rock-salt TiC [Fm-3m], (001) surface, 10.7 Å film | PBE | γ_surf: 1.64 J/m^2 [measured: TiC (Fm-3m): mean surface energy 1.19 J/m² (face)]
Co2ZrSi2 [I4/mmm], (100) surface, 7.4 Å film | PET-OMat-S (machine-learned potential) | γ_surf: 2.42 J/m^2